Simulation summary

## NiSeO3 (space group Pnma), (100) surface, 5.8 Å film
HSE06 results
remark: not the ground state
largest atomic spin magnetic moment: 1.738 μB

## NaZr2VF11 (space group C2/m)
r2SCAN results
largest atomic spin magnetic moment: 2.400 μB